DFT results

The (10-11) surface of Ba4HfRu3O12 (R-3m) (ending in half a plane of Hf over Ba) was studied in r²SCAN, where its position of filled surface states above the valence band edge equals 0.27 eV and its mean in-plane tensile surface stress equals 0.5 N/m.

The (010) surface of C6H5Br3Se (C2/c) (ending in half a plane of Br over 2 Se, from the bulk band edges) was studied in HSE, where its ionisation energy equals 6.93 eV.

Diffusion of O-site N via O vacancies in Hf1 O2 (monoclinic, singly positive) was studied in RPA+ on HSE06's orbitals (remark: this method missed its lab check), where its Em along [1 -1 0] equals 2.39 eV.

the (103) orthorhombic Ba2 O3 Sr1 surface (Immm, no. 71) (outermost layer O, subsurface Ba2SrO, from the bulk band edges) was studied in r²SCAN, where its ionisation energy equals 3.34 eV.

Within r²SCAN, the (101) surface of SrZn2Ge2 (I4/mmm) (ending in half a plane of Sr over Zn) is found to have a work function Φ of 2.61 eV.

Within r²SCAN, the (101) monoclinic La2 O11 Te4 surface (C2/c, no. 15) (outermost layer Te, subsurface O) is found to have a mean in-plane tensile surface stress of 0.2 N/m.

The (100) surface of orthorhombic Sr2Ge (Pnma) (ending in Sr over Sr and 2 Ge) was studied in r²SCAN, where its out-of-plane displacement of outer strontium atoms (positive away from the slab centre) equals -0.36 Å.

In migration by the vacancy mechanism in BeO (wurtzite, on Be's site, paired with a vacancy of Be, charge -1) was studied in RPA+ on r2SCAN's orbitals (remark: this method missed its lab check), where its energy barrier for diffusion within the (0 0 1) plane equals 2.19 eV.